Simulation summary

- bare TiN(100) surface, N atom (bonded to 2 C and Hf, and to Ti of the surface; N-C 1.46 to 1.47 Å, N-Hf 2.20 Å, N-surface Ti 2.29 Å; one of 2 alike) of intact adsorbed Hf(NMe2)4, adsorption density 0.86 nm⁻²: RPBE ΔSCF on r2SCAN+rVV10 geometries (remark: its lab check passed, but had no case like this; the hole is probably overscreened in this small cell) N 1s XPS peak position on a Fermi-referenced binding-energy scale calibrated with one measured line 399.15 eV, nitrogen 1s core-electron binding energy shift (ΔCEBE) from the same level in the substrate 1.93 eV
- monoclinic zirconia in P2_1/c, nearest-neighbor F_O–H_i pair, charge +1, spin 1/2, on the O site with 3 Zr at a mean 2.09 Å, about C1 symmetry, nucleus: Zr with 7 O at 2.07 to 2.31 Å, 3.31 Å from the atom with the most spin: DD-PBE0 on HSE06 geometries (remark: hardly checked against measurements for such a metal; this charge is never the stable one; much of the isotropic part may be the PAW potential's error; the isotropic part is numerically unsure by about 3 MHz; the orbital term is left out, and may be large; the isotropic part lacks core polarization) a_iso(⁹¹Zr) 10.4 MHz